Calculated properties

Crystal, Space group, System, Functional, Remark, net spin moment [Bohr magnetons per atom], expt.
MnFePd3Ni3, Amm2, (001)-plane biaxial strain: +3%, r2SCAN meta-GGA, -, 1.3, -
Ru4GeSi, P-6m2, -, r2SCAN meta-GGA, -, 0.4, -
alpha-iron, -, -, DFT-LDA, -, 2.0, saturation moment per atom = 2.2 μB (bcc)
Co4Al3Si, R3, -, DFT-LDA, -, 0.2, -
L21 Co2FeAl, -, in the Co2FeSi lattice, GGA-PBE, -, 1.2, "unstrained Co2FeAl (Heusler, Fm-3m): saturation moment per atom = 1.3 μB (polycrystal, 4.2 K, SQUID magnetometry)"
VCo2NiSi2, Pmc21, -, r2SCAN meta-GGA, -, 0.5, -
CoPd, Pm-3m, -, GGA-PBE, -, 1.1, CoPd (phase not stated): saturation moment per atom = 1.16 μB
Ba3FeN3, P63/m, -, GGA-PBE, -, 0.0, -
MnFePtNi, P4mm, (110)-plane biaxial strain: -0.8%, revTPSS, -, 1.9, -
CoFePd3Ni3, P-4m2, -, GGA-PBEsol, -, 1.0, -
Mn3Fe3GaSi, R3m, "under uniaxial strain of +1.5% in the [0001] direction, other dimensions fixed", GGA-PBE, doubtful, 0.5, -
Mn2TeSe, P-6m2, under 3 GPa, GGA-PBEsol, -, 2.1, -
SbVSe4, P-6m2, +0.5% uniaxial strain along [11-20], DFT-LDA, -, 0.1, -
Mn4Ni3Pd, Im-3m, -, GGA-PBE, -, 0.0, -
Sn2VSe6, -, sheet, GGA-PBE, -, 0.1, -
CuFe2S4, Fd-3m, under 1.5 GPa, r2SCAN meta-GGA, doubtful: two programs disagree under PBEsol, 0.4, -
spinel cobalt orthotitanate, Fd-3m, -, HSE06 hybrid DFT, -, 0.9, -
RuCoCuAl3, Amm2, "under uniaxial strain of +2.4% in the [100] direction, other dimensions fixed", GGA-PBE, -, 0.1, -
Ca3RuCrO6, C2/c, -, r2SCAN meta-GGA, -, 0.2, -
MnFeNi6, P4/mmm, -, r2SCAN meta-GGA, -, 1.4, -
NiAs-type chromium antimonide, -, -, GGA-PBE, -, 1.4, -
siderite (iron carbonate), -, (0001)-plane biaxial strain: -1.6%, GGA-PBEsol, -, 0.8, -
rutile manganese(II) fluoride, -, -, LDA+U, -, 0.0, -
WMo2VSe8, P-6m2, (0001)-plane biaxial strain: +1%, PBE+D3(BJ), -, 0.1, -